Calculated properties

r²SCAN+rVV10 with HSE06 band edges predicts that the W(Mg) defect in CdMg₃Te₄ (space group P-43m) (chemically ordered alloy, growth conditions giving the lowest formation energy, Δμ(W) = 0 eV, Δμ(Mg) = -1.89 eV with respect to elemental W and Mg) (remark: an unsure finite-size correction; not checked against measurements) has a formation energy in the +4 charge state with the Fermi level at the valence band maximum of 1.96 eV and a formation energy in the +3 charge state with the Fermi level at the valence band maximum of 1.39 eV. LAK on r²SCAN geometries gives an O atom (bonded to 3 In and 1 Zn; 2.65 Å from the defect) at interstitial H (charge +1; as a hydroxyl; nearest metals In at 2.7 Å, Zn at 2.7 Å, Zn at 2.8 Å, In at 2.8 Å and In at 2.9 Å) in amorphous phase of In-Ga-Zn-O with 4:1:1 cation stoichiometry (remark: such values missed their lab check; a learned potential made the glass) a C_Q(¹⁷O) of 3.17 MHz. binary-encounter-Bethe (BEB) theory on G0W0 levels//ωB97X-D3(BJ) gives gaseous AsFCl2 (name: dichlorofluoroarsine) (remark: not checked against measurements) an energy of the electron-impact ionisation cross-section maximum of 75 eV. ωB97X-D3(BJ) predicts that the transition state of the gas-phase protolysis NiCl2 + CH3C(O)OH → Ni(CH3C(O)O)Cl + HCl (on the triplet potential energy surface) has a length of the developing hydrogen–chlorine bond of 1.45 angstrom and a Mayer bond order between the bond-forming H and Cl atoms of 0.64. PBEsol on HSE06 geometries gives the (Ta(Zr)–Hᵢ) defect complex in m-zirconium oxide (charge +1, spin 1/2, about C1 symmetry, nucleus: Zr with 7 O at 2.05 to 2.26 Å, 3.54 Å from the atom with the most spin) (remark: hardly checked against measurements for such a metal; this charge is never the stable one; the isotropic part is numerically unsure by about 3 MHz; the isotropic part lacks core polarization) a ⁹¹Zr isotropic hyperfine coupling constant of -4.60 MHz. r²SCAN+rVV10 predicts that H₂ on aminated monoclinic-phase HfO₂(001), 3.8 μ₂-NH₂ and 3.8 μ₂-OH per nm² (molecularly adsorbed at 0.95 per nm²) (remark: not checked against measurements; the surface is metastable, as it has a lower form) has an electronic adsorption energy ΔE_ads, exothermic negative of -0.13 eV. RPBE-D3(0) on r²SCAN+rVV10 geometries predicts that one C atom on free-standing graphene with a single C vacancy whose 3 rim atoms are replaced by N (remark: barely checked against measurements) has an E(host) + E(free atom) − E(host + atom) at the lowest-energy site of 7.13 eV and a deepest-site energy referenced to an adatom on the defect-free sheet of -6.00 eV. binary-encounter-Bethe (BEB) theory on G0W0 levels//ωB97X-D3(BJ) gives gaseous AlMe2(StBu) (name: (tert-butanethiolato)dimethylaluminium) (remark: not checked against measurements) a total electron-impact ionization cross section Q_ion(70 eV) of 25.8 Å², a total electron-impact ionization cross section Q_ion(100 eV) of 24.5 Å², a total electron-impact ionization cross section Q_ion(200 eV) of 18.8 Å², a total electron-impact ionization cross section Q_ion(500 eV) of 10.7 Å² and a total electron-impact ionization cross section Q_ion(1000 eV) of 6.41 Å². LAK on r²SCAN geometries gives an O atom (bonded to 2 Ga and 1 Zn; 3.08 Å from the defect) at an O vacancy with one H 2.1 Å away (charge -1; as H on metal; the missing O was bonded to 3 Ga; the metals nearest to the vacant site are Ga at 1.5 Å, Ga at 1.7 Å, Ga at 2.5 Å, Ga at 3.5 Å and Zn at 3.5 Å) in amorphous oxide of Ga and Zn in the atomic ratio 5:1 (remark: such values missed their lab check; a learned potential made the glass; metals trap two of the electrons) a C_Q(¹⁷O) of 4.69 MHz. rev-vdW-DF2 predicts that the band of the bend of OH bonded to Si (mixed with the Si-O stretch of OH bonded to Si; motion of the slab's own bonds; the 3rd highest in wavenumber of 3 such; one mode per cell) at the reacting site after the step O-H* + HfCp(NMe2)3 → O-Hf(C5H5)(NMe2)2* + HNMe2 on α-cristobalite SiO2(101) with 4.9 single silanols per nm² (1.6 nm² cell) (remark: not checked against measurements; the product may have lower forms) has an I_IR per cell (E ⊥ surface) of 3.6 km/mol. r2SCAN predicts that In on Si's site next to interstitial O in diamond cubic Si (space group Fd-3m) (net spin 1 μB at charge 0 and 0 μB at charge -1) (remark: the pair isn't bound at some charges) has a total mass-weighted distortion ΔQ (0/-1) of 4.63 amu^½ Å and a largest single-atom relaxation between charge states 0 and -1 of 0.90 angstrom. HSE06 on r²SCAN geometries gives an In atom (neighbours O at 2.04, 2.15, 2.17, 2.31 and 2.34 Å; nearest metal Ga at 3.39 Å; 1.57 Å from the defect) at an O vacancy (charge +2; the missing O was bonded to 2 In and 1 Ga; nearest metals In at 1.6 Å, Ga at 2.6 Å, In at 2.6 Å, Ga at 3.1 Å and Ga at 3.6 Å) in amorphous In-Ga oxide (In:Ga = 1:2) (remark: such values missed their lab check, which had only other elements; a learned potential made the glass; includes a lasting rearrangement of the glass) a C_Q(¹¹⁵In) of 257 MHz and a quadrupole asymmetry parameter η of 0.13.